{"compound": "cobaltite (CoAsS)", "method": "GW (G₀W₀@r²SCAN)", "calculated smallest direct gap [eV]": 1.57, "quasiparticle weight at the valence band maximum": 0.74, "quasiparticle residue at the bottom of the conduction band": 0.70, "calculated electronic band gap Eg with SOC included [eV]": 1.33, "calculated smallest direct gap including spin–orbit coupling (SOC) [eV]": 1.55, "experimental value": "band gap 0.75 eV (cobaltite, 298 K)"}